DFT results

When a (100) slab of DyBi (No. 225) is calculated with r2SCAN+rVV10, the work function is 4.0 eV.
We ran r2SCAN+rVV10 on a (100) slab of γ-TiAl and found that its work function is 4.5 eV.
We ran r2SCAN+rVV10 on the (110) surface of ScZn2Ge (P4/mmm) and found that its work function is 4.0 eV.
When the (010) surface of Fe2CoAl8 (C2/m) is calculated with r²SCAN, the work function is 4.5 eV.
When a (11$\bar{2}$2) slab of Th$_{5}$Ge$_{3}$ (No. 193) is calculated with r2SCAN+rVV10, the work function is 3.3 eV.
We ran r²SCAN on a (102) slab of Sm$_{4}$Cu$_{5}$P$_{7}$ (No. 121) and found that its work function is 4.0 eV.
We ran r2SCAN+rVV10 on the (321) surface of A15 Mo3Pt (Pm-3n) and found that its work function is 4.4 eV.
We ran r²SCAN on a (201) slab of ThFe$_{3}$Al$_{2}$ (No. 65) and found that its work function is 3.8 eV.
When a (111) slab of MgCoSi$_{2}$ (No. 63) (treated as non-magnetic) is calculated with r²SCAN, the work function is 4.2 eV.
When a (112) slab of Zr$_{4}$CuAl (No. 97) is calculated with r²SCAN, the work function is 3.8 eV.
We ran PBEsol on a (010) slab of Mo$_{2}$BC (No. 63) and found that its work function is 4.3 eV.
When the (111) surface of Sc2SbS (Pnma) is calculated with r2SCAN+rVV10, the work function is 3.0 eV.
We ran r²SCAN on a (103) slab of CaPt$_{2}$AlSi (No. 129) and found that its work function is 3.9 eV.
We ran r²SCAN on the (20-21) surface of ScCuSi (P-62m) and found that its work function is 4.0 eV.
We ran r²SCAN on a (10$\bar{1}$3) slab of Ta$_{4}$Cu$_{3}$ (No. 191) and found that its work function is 4.1 eV.
We ran r2SCAN+rVV10 on a (001) slab of La$_{4}$N$_{3}$ (No. 12) and found that its work function is 2.6 eV.